Simulation summary

cubic holmium thallium carbide (Ho3TlC) (Pm-3m, No. 221) | r2SCAN+rVV10 | volume per atom: 22.7 Å3/atom
tetragonal silver mercury zinc selenide (AgHg24Zn7Se32) (I-42m, No. 121) | r2SCAN+rVV10 | formation energy per atom: -0.34 eV atom⁻¹
monoclinic magnesium vanadium oxide (Mg4VO5) (C2/m, No. 12) | the RPA on the spins' coupling (on r2SCAN+U's orbitals) | RPA energy difference ΔE = E(AFM) − E(FM): -134 meV per magnetic atom
CaPt2Zn4 (P42/mnm) | GGA-PBEsol | formation energy per atom: -0.56 eV atom⁻¹